{"compound": "zinc blende ZnS doped with 41.7% Mg on the cation sites", "system": "stress-free, one quasi-random Zn28Mg20S48 cell", "method": "HSE06 on r²SCAN+rVV10 geometries", "remark": "this method missed its lab check", "calculated band gap (counting any defect levels) [eV]": 3.82}
{"compound": "zinc blende GaN with Li on 2.08% of the cation sites and Hf on 4.17% of the cation sites", "system": "stress-free, one quasi-random Ga45Hf2LiN48 cell", "method": "DFT-PBEsol", "remark": "the same calculation in HSE06 missed its lab check", "calculated band gap (counting any defect levels) [eV]": 1.32}
{"compound": "a (111) superlattice of perovskite SrZrO3 and BaZrO3", "system": "2 and 2 cation planes in turn, stress-free, space group P-1", "method": "DFT-PBEsol", "remark": "not checked against measurements; its symmetry isn't settled", "calculated band gap [eV]": 3.43}
{"compound": "P42/nmc-phase Hf0.5Zr0.5O2 whose cation sites are 12.5% Tm and whose O sites are 3.12% vacant, the vacancies compensating the dopant", "system": "stress-free, one quasi-random Hf14Zr14Tm4O62 cell", "method": "DFT-HSE06", "remark": "not checked against measurements; the tetragonal cell is distorted, and is tetragonal only on average; 4f levels left out", "calculated band gap (counting any defect levels) [eV]": 5.64}